Simulation summary

## Ca3Cd2Se4Te (space group Cm)
SevenNet-l3i5 (machine-learned potential) results
formation energy: -1.33 eV per atom

## NP5Sr9 (space group Cm)
DFT (r2SCAN) results
formation energy: -1.12 eV per atom

## ZrTa2 (space group Fd-3m)
hybrid DFT (HSE06) results
formation energy: 0.12 eV per atom

## AgAuBaGeSn (space group C2)
optB86b-vdW results
formation energy: -0.50 eV per atom

## Be2Cd4STe5 (space group P3m1)
DFT (r2SCAN) results
formation energy: -0.43 eV per atom

## La2NiSi2Zn (space group Pmm2)
DFT-PBEsol results
remark: doubtful: it relaxed to a cell whose proportions differ from the given one's by over 8%
formation energy: -0.69 eV per atom

## Na3InP2O8 (space group C2/m)
r²SCAN+D3(BJ)-ATM results
remark: doubtful: it includes the strain energy of another functional's geometry
formation energy: -2.41 eV per atom

## GaHf2Zr3 (space group P4/mmm)
rSCAN results
remark: doubtful: it includes the strain energy of another functional's geometry
formation energy: -0.16 eV per atom

## HgPSb (space group Cm)
HSE06+D3(BJ) results
remark: doubtful: it includes the strain energy of another functional's geometry
formation energy: 0.18 eV per atom

## Pb3ZrTi2O9 (space group P4mm)
DFT (LDA) results
remark: doubtful: it includes the strain energy of another functional's geometry
formation energy: -2.70 eV per atom

## SrZrP2O8 (space group P-3m1)
hybrid DFT (HSE06) results
formation energy: -2.94 eV per atom

## RbS4TlY2 (space group P-6m2)
DFT-PBEsol results
formation energy: -1.71 eV per atom